Simulation summary

| compound | space group | system | theory | remark | result |
|---|---|---|---|---|---|
| Pm-3m SrTiO3(110) on P-4m2 InGaP2(100) [zincblende (110)] | - | - | r2SCAN+rVV10 with HSE06 band edges | - | hole barrier from SrTiO₃ into InGaP₂ -3.09 eV; electron barrier from InGaP₂ into SrTiO₃ -1.53 eV |
| Ti(10-11) (P6₃/mmc)/ZnSe(110) (F-43m) interface | - | - | r2SCAN+rVV10 with HSE06 band edges | this method failed a lab check: a barrier's change between two metals on one substrate | n-type SBH 0.33 eV; p-type SBH 2.01 eV |
| Os/GaN(10-10) metal-semiconductor junction | - | - | r²SCAN | - | energy per unit interface area 3.23 J m-2 |
| Ag(111) on TaN-ended TaN(11−21) (ε-TaN structure) | - | - | r2SCAN+rVV10 | - | interface separation energy 1.99 J m-2; adhesion energy Wad (capped at twice the metal's surface energy) 1.99 J m-2; Young–Dupré contact angle 53 deg; interfacial distance 2.38 Å |
| film of CuAu(101) on baddeleyite-structured HfO₂(111) | - | - | r2SCAN+rVV10 | this method failed a lab check: a work of adhesion's change between two substrates | interface separation energy 0.87 J m-2; adhesion energy Wad (capped at twice the metal's surface energy) 0.87 J m-2; Young–Dupré contact angle 112 deg |
| InAs/GaSb(001) heterojunction with an interfacial Bi_Sb defect | - | 1.33 × 10¹⁴ atoms per square centimeter | r²SCAN | - | energy to transfer the dopant from the GaSb interior to the interface 0.00 eV; change in the band offsets of InAs relative to GaSb 0.00 eV |
| CdZnTe₂ | P-4m2 | - | dielectric-dependent hybrid r2SCAN | - | calculated band gap Eg with spin–orbit coupling (SOC) 1.83 eV |
| 1L-WSe₂ supported on Pd(110) | - | - | r2SCAN+rVV10 with HSE06 band edges | this method failed a lab check: a barrier's change between two contacts, against spectra | n-type SBH 1.062 eV; p-type SBH 0.687 eV |
| P63/mmc Ti2GaN(10-10) on R-3m BaSiF6(11-20) | - | - | r2SCAN+rVV10 with HSE06 band edges | this method failed a lab check: a barrier's change between two metals on one substrate | n-type SBH 3.02 eV; p-type SBH 7.30 eV |
| a-Si₀.₆Y₀.₄O₁.₈/1L-MoSe₂ interface | - | - | r²SCAN | a learned potential made the glass; this method failed its lab check | density of the insulating layer 3.371 g/cm3; ε∞ of the gate dielectric 2.728 |
| Sc-for-Ga or Sc-for-In substitution at the heterointerface of In₀.₂₅Ga₀.₇₅N on (0001)-oriented GaN | - | 2.85 × 10¹⁴ atoms per square centimeter | HSE06 | a nearly equal site gives another shift | site energy when replacing gallium in the interior of GaN, with the main interface site taken as zero 0.09 eV; total energy with the impurity replacing Ga in the first atomic layer of GaN minus that with it at the main interface site -0.01 eV; solute energy relative to the main interface site (substituted for In, second atomic layer on the In₀.₂₅Ga₀.₇₅N side) 0.00 eV; site energy when replacing indium in the interior of In₀.₂₅Ga₀.₇₅N, with the main interface site taken as zero 0.02 eV |
| NbP(101) (I4₁md)/BiInO₃(010) (Pna2₁) interface | - | - | r2SCAN+rVV10 with HSE06 band edges | this method failed a lab check: a barrier's change between two metals on one substrate | p-type SBH 2.62 eV |
| VNi₃(112) (I4/mmm)/SiO₂(101) (I-42d) interface | - | - | r2SCAN+rVV10 | - | minimum interfacial distance 1.87 Å; interface dipole Δ 0.03 eV |
| LiTl(111) (Pm-3m)/ZrO₂(111) (Fm-3m) interface | - | - | r2SCAN+rVV10 with HSE06 band edges | this method failed a lab check: a barrier's change between two metals on one substrate | n-type SBH 0.43 eV; p-type SBH 4.56 eV |
| film of Ir(111) on Zr-terminated SrZrO₃(010) | - | - | r2SCAN+rVV10 with HSE06 band edges | - | n-type SBH 2.56 eV |
| Bi₂Al₄O₉(010) (Pbam)/La₂Si₂O₇(011) (P2₁/c) interface | - | - | r2SCAN+rVV10 | - | work of separation per unit area 1.10 J m-2; minimum interfacial distance 2.39 Å; interface dipole Δ 1.32 eV |
| P63/mcm Hf5Ge3(0001) on P63/mmc InSe(0001) | - | - | r2SCAN+rVV10 | this method failed a lab check: work of separation | work of separation per unit area 2.21 J m-2 |
| WSi2N4 on ZrNCl | - | - | r2SCAN+rVV10 with HSE06 band edges | this method failed a lab check: barrier for holes | hole barrier from ZrNCl into WSi₂N₄ -1.774 eV |
| film of Ag(001) on NiSi(011) | - | - | r2SCAN+rVV10 | - | interface separation energy 2.16 J m-2; adhesion energy Wad (capped at twice the metal's surface energy) 2.16 J m-2; Young–Dupré contact angle 48 deg; interfacial distance 1.80 Å |
| Tl₃Co–a-Al₂O₃ interface | - | - | r2SCAN with HSE06 band edges | a learned potential made the glass; doubtful | p-type SBH 4.52 eV |
| Au(001) on Ta2O5(100) (B-type pentoxide structure) | - | - | r2SCAN+rVV10 | this method failed a lab check: a work of adhesion's change between two substrates | interface separation energy 0.65 J m-2; adhesion energy Wad (capped at twice the metal's surface energy) 0.65 J m-2; Young–Dupré contact angle 122 deg |
| NiAl(110) (Pm-3m)/NdNbO₄(010) (C2/c) interface | - | - | r2SCAN+rVV10 with HSE06 band edges | this method failed a lab check: a barrier's change between two metals on one substrate; 4f levels left out | n-type SBH 0.52 eV; p-type SBH 4.67 eV |
| P63/mcm Sc5Ge3(0001) on I41/a SrWO4(112) | - | - | r2SCAN+rVV10 | this method failed a lab check: work of separation | work of separation per unit area 1.67 J m-2 |
| SiC₂N₄(110) (Pn-3m) on Ga₂AsP(100) (P-4m2) [zincblende (110)] | - | - | r2SCAN+rVV10 with HSE06 band edges | - | hole barrier from SiC₂N₄ into Ga₂AsP -1.92 eV; electron barrier from Ga₂AsP into SiC₂N₄ 1.88 eV |